First-principles data

| Crystal | Case | Theory | Remark | Result |
|---|---|---|---|---|
| CH₂CHCH₂-covered Al-terminated Ni₂Al₃(101̄1) | slab cell with a surface area of 1.21 nm² | r2SCAN+rVV10//rev-vdW-DF2 | not checked against measurements; a forced packing, past saturation | mean formation energy per adsorbate (8.3 per nm², against CH4(g) and H2(g)) 3.65 eV |
| an adlayer of atomic O on Rh(100) | 1.16 nm² cell | r2SCAN+rVV10//rev-vdW-DF2 | the surface itself rearranges | mean formation energy per adsorbate (5.2 per nm², against O2(g)) -2.22 eV; mean formation energy per adsorbate (7.7 per nm², against O2(g)) -2.14 eV; mean formation energy per adsorbate (10.3 per nm², against O2(g)) -1.93 eV |
| adlayer of atomic C on Al/Cu-terminated η2-CuAl(001) (axes b < c < a) | slab cell with a surface area of 1.23 nm² | RPBE//rev-vdW-DF2 | not checked against measurements; the surface itself rearranges; lies above a mixture of thinner and denser layers in rev-vdW-DF2 | mean formation energy per adsorbate (2.4 per nm², against CH4(g) and H2(g)) 2.70 eV; mean formation energy per adsorbate (4.1 per nm², against CH4(g) and H2(g)) 2.67 eV; mean formation energy per adsorbate (6.5 per nm², against CH4(g) and H2(g)) 2.68 eV; mean formation energy per adsorbate (8.9 per nm², against CH4(g) and H2(g)) 2.80 eV |